With HSE12s, we obtain for the intermetallic Ba2Au6AgZn (010) surface (space group C2/m) (10.3 Å thick film) (remark: doubtful: it includes the strain energy of another functional's geometry) a surface energy of 0.59 J m-2.
With optB88-vdW, we obtain for the neutral Y vacancy (V_Y) in yttrium gallium germanide (YGaGe) (space group P3m1) (24-atom simulation cell, with respect to the elemental phases) (remark: doubtful: it includes the strain energy of another functional's geometry) an E_form of 2.74 eV.
Calculations on the neutral Fe vacancy (V_Fe) in iron arsenide (Fe3As) (space group Pm-3n) (32 atoms per supercell) with r²SCAN yield a DOS within ~0.4 eV of EF of 0.580 states/eV per atom, a spin polarization near the Fermi level of -34.75 %, a net magnetic moment of the simulation cell (spin only) of 61.31 μB and a max. atomic spin moment ms of 2.871 μB.
With PBEsol+DMFT, we obtain for tantalum vanadium sulfide (Ta4VS8) (space group Cm) a maximum PM-phase persistent d-shell moment of 2.478 μB and a largest instantaneous d-electron local moment of 2.764 μB.